First-principles data

tantalum selenide TaSe₂ (space group Pnnm, no. 58); DFT (PBE); crystal density 8.73 g cm⁻³; energy relative to competing phases 195 meV atom⁻¹; energy of cohesion 5.08 eV per atom; density of states at the Fermi energy 0.33 per eV per atom [experimental value: TaSe2 (2H, P63/mmc): density = 8.66 g/cm³]
KMnHCl₂ (space group P4/mmm, no. 123); r²SCAN+U+rVV10; crystal density 2.72 g cm⁻³; energy relative to competing phases 49 meV atom⁻¹
La3Mn4Al4 (space group I4/mmm); DFT (r2SCAN); E_f -0.28 eV per atom
iron vanadium oxide FeVO₃ (space group Cc, no. 9); r²SCAN+U; largest atom-resolved magnetic moment 3.40 μB; saturation magnetisation μ_0M_s 0.00 T; energy gain of the FM state over the most stable alternative spin configuration -15 meV per magnetic atom [experimental value: FeVO3 (phase not stated): saturation moment per atom = 0.03 μB (4.2 K, at 11 kG, weak net moment, vibrating coil magnetometer)]
double perovskite Cs₂LiGdBr₆; DFT (PBE); E_f -1.84 eV per atom
half-Heusler HfPtGe (space group F-43m); hybrid DFT (HSE06); theoretical band gap 1.50 eV
sodium lithium bismuth oxide NaLiBi₂O₄ (space group C2, no. 5); hybrid DFT (HSE06); theoretical Eg^dir 2.34 eV
Cs2Li3CrTe4 (space group P21/m); DFT (r2SCAN); cell volume per atom 32.1 Å³ per atom
Sc-Zr-Bi compound ScZrBi (space group I4/mmm, no. 139); DFT (r2SCAN); crystal density 7.87 g cm⁻³; energy of cohesion 4.57 eV per atom; density of states at the Fermi energy 1.07 per eV per atom
vanadium molybdenum chromium germanide VMoCr₂Ge (space group R3m, no. 160), treated as non-magnetic; DFT (r2SCAN); shear modulus of elasticity 115 GPa; Young's modulus 297 GPa
sodium gold oxide NaAuO₂ (space group Cmcm, no. 63); DFT (r2SCAN); E_f -0.85 eV per atom
Zn₂Si₂AsP₃ (space group Pc, no. 7); r²SCANh; cell volume per atom 19.5 Å³ per atom
IrSbTe (space group P2₁3, no. 198); hybrid DFT (HSE06); theoretical Eg^dir 1.60 eV
rubidium chromium vanadium fluoride Rb₂CrVF₆ (space group I4/mmm, no. 139); r²SCAN+U; B0 65 GPa
potassium calcium telluride K₂CaTe₂ (space group Ibam, no. 72); DFT (PBE); total magnetic moment per atom 0.00 μB per atom
rubidium cadmium arsenide RbCd₃As₃ (space group Pm-3n, no. 223); r²SCAN+rVV10; total magnetic moment per atom 0.00 μB per atom